Computed values

| Formula | Symmetry | System | measured | Theory | Remark | Result |
|---|---|---|---|---|---|---|
| BaZn2 | Imma | -1% biaxial strain in the (001) plane | - | PBE | - | atomic volume 28.6 Å^3/atom |
| CuGaW<sub>2</sub>O<sub>8</sub> | P2, #3 | - | - | PBE | - | shortest Ga–X distance (X in the first shell) 1.993 Å; distance from Ga to its farthest first-shell neighbor 2.080 Å |
| RuNi | R-3m, #166 | biaxial ε<sub>∥</sub> = -0.8%, (0001) plane | - | SCAN | - | density of states within about 0.2 eV of the Fermi energy 1.051 states/eV per atom; mean Fermi velocity ⟨v<sub>F</sub>⟩ 4.407 10⁵ m/s |
| wurtzite aluminum arsenide | P6<sub>3</sub>mc, #186 | at the lattice parameters of GaAs | unstrained AlAs (F-43m): shear modulus 44 GPa, Young's modulus 116 GPa | PBEsol | - | hole eff. mass (directional harmonic avg.) 0.288 m0; Hill-averaged shear modulus G<sub>H</sub> 38.02 GPa; Young's modulus E in the Hill approximation 97.74 GPa; C<sub>11</sub> 132.3 GPa; C<sub>12</sub> 54.31 GPa |
| KAgAlF<sub>5</sub> | Pmmm, #47 | under +1.12% shear between [001] and [100] | - | PBE+D3 | - | elastic strain energy 0.152 meV per atom; τ<sub>shear</sub> 0.231 GPa |
| SiGe<sub>11</sub> | P3m1, #156 | -1.5% uniaxial strain parallel to [11-20] | - | PBE | - | atomic volume 23.3 Å^3/atom |
| MnZn<sub>5</sub>Te<sub>6</sub> | P3m1, #156 | - | - | PBE | - | atomic volume 30.0 Å^3/atom |
| 3R-MoSSe | R3m, #160 | under an applied pressure of 2 GPa | - | GFN1-xTB (tight binding) | doubtful: it relaxed to a cell whose proportions differ from the given one's by over 8% | computed direct band gap 1.412 eV |
| MgZrAs<sub>2</sub> | R-3m, #166 | - | - | PBE | - | density of states within about 0.2 eV of the Fermi energy 0.205 states/eV per atom; mean Fermi velocity ⟨v<sub>F</sub>⟩ 5.660 10⁵ m/s |
| HfSiC<sub>2</sub> | P6<sub>3</sub>mc, #186 | biaxial ε<sub>∥</sub> = +1.5%, (10-10) plane | - | SevenNet-0 (machine-learned potential) | - | atomic volume 13.0 Å^3/atom |
| RhNiAl<sub>2</sub> | P4/mmm, #123 | - | - | PW91 | - | atomic volume 12.9 Å^3/atom |
| MoB2 | P63/mmc | - | MoB2 (phase not stated): formation enthalpy -23 kcal/mol, or -0.332 eV/atom (298 K) | PBEsol | - | formation enthalpy -0.37 eV per atom |